Calculated properties

We ran HSE12s on Rh2PtCuAl4 (space group C222) and found that its DOS within ~0.2 eV of E_F is 0.236 states/eV per atom. We ran DFT (PBEsol) on TiRh2 (space group Cmmm) (+1% biaxial strain in the (001) plane) (remark: without LO-TO splitting) and found that its highest-frequency Γ mode without LO–TO splitting is 273 cm-1. When Ta3Cr (space group P4/mmm) is calculated with DFT (PBEsol), the lowest optical phonon frequency at Γ (imaginary shown as negative) is 93.62 cm-1. We ran HISS on SnGe12Si3 (space group P3m1) (-1.5% biaxial strain in the (0001) plane) and found that its theoretical VBM–CBM gap is 0.47 eV. When Mn5S4Se (space group Cm) (on the lattice of Cd5S4Se) is calculated with WC, the total magnetic moment per atom is 2.50 μ_B/atom. We ran DFT (PBEsol) on Au2CuSi (space group P4/mmm) and found that its theoretical VBM–CBM gap is 0.00 eV. When Na5CuSbAs (space group R3m) is calculated with PET-MAD-S 1.6 (machine-learned potential), the c44 is 4.33 GPa and the VRH Poisson's ratio is 0.326. We ran DFT (PBEsol) on Mg2BeZnSe4 (space group I-42m) and found that its c13 is 47.65 GPa, its c33 is 85.68 GPa, its c44 is 28.04 GPa, its VRH Poisson's ratio is 0.326, its polycrystalline P-wave velocity is 4.689 km s⁻¹ and its transverse acoustic velocity v_T in polycrystalline form is 2.384 km s⁻¹. When CaRh3InGe (space group P-6m2) is calculated with r2SCAN meta-GGA, the DOS within ~0.2 eV of E_F is 0.520 states/eV per atom, the direction-averaged ω_p is 5.280 eV, the basal-plane Drude plasma energy ħω_p is 2.816 eV, the Drude plasma frequency for light polarized along c is 8.232 eV, the bulk resistivity × MFP, directional mean is 12.34 10⁻¹⁶ Ω m² and the ab-plane ρ × λ is 31.65 10⁻¹⁶ Ω m². When Nb4CN (space group I-4m2) is calculated with r2SCAN+SOC, the DOS within ~0.2 eV of E_F is 0.736 states/eV per atom. We ran DFT-LDA on RhCu (space group P4mm) (on the lattice of PtCu) and found that its DOS within ~0.2 eV of E_F is 1.335 states/eV per atom. We ran HSE12s on SrGaN (space group P4/nmm) and found that its theoretical VBM–CBM gap is 0.00 eV. When CaCu3Ge (space group P4mm) is calculated with HSE06 hybrid DFT, the lowest optical phonon frequency at Γ (imaginary shown as negative) is 43.00 cm-1. We ran vdW-DF-cx on TiCo2Ge (space group Fm-3m) and found that its total magnetic moment per atom is 0.42 μ_B/atom. In experiments on it, the saturation moment per atom is 0.485 μB (L2_1). We ran HSE06 hybrid DFT on Pb2CaSbBr2Cl (space group P4/mmm) and found that its DOS within ~0.2 eV of E_F is 0.087 states/eV per atom, its G_H is 14.44 GPa, its E_VRH is 37.72 GPa, its c11 is 71.21 GPa, its c12 is 16.15 GPa and its c13 is 11.66 GPa. When KOsF6 (space group R-3) is calculated with HSE06 hybrid DFT, the largest local magnetic moment (spin contribution) is 1.726 μ_B.